CsCu2I3 (Cmcm) by the study of doping limits (r²SCAN+rVV10, against HSE06's band edges) => n-type doping limit below the conduction-band bottom 2.47 eV
SiSeS (I212121), (011) surface by r²SCAN+rVV10 => ionization potential 6.3 eV
ScSbO4 (P2/c) by r2SCAN => magnetic moment 0.0 μB/atom
Si: the Si(001) surface with 1 B, 1 P and 1 H added, and 1 Si removed, structure e5a995 by our DFT code (PBEsol) => energy from the start -0.97 eV
rhombohedral GaAlF6 (R-3, #148) by r2SCAN => theoretical least direct gap 7.41 eV
HS–Si(O)–CH2–Si(O)–NH2 dimers at +0.5% strain by VASP (PBE, half hole) => Si 2p shift of the left atom 1.38 eV, Si 2p shift of the right atom 1.10 eV
Cu3Au-type Zr3In (111) by PBE => work function 4.1 eV
cubic Y2HgS4 (311) (Fd-3m, #227) by r²SCAN+rVV10 => surface energy 0.8 J/m2
Ga-doped Ge (10^20 cm⁻³) grown at 900 °C by VASP (PBEsol) (remark: an upper limit) => log10 of the compensating charge per cm³ 12
trigonal barium zincate (P3121, #152) by r2SCAN => formation energy -2.3 eV/atom
KSO3Cl (P21/m) by r²SCAN+rVV10 => formation energy -1.6 eV/atom
HO–Si(NH)–CH2–Si–F surface dimer at a strain of +0.5% by r²SCAN ΔSCF with a full core hole => Si 2p shift of the left atom 1.24 eV, Si 2p shift of the right atom 1.48 eV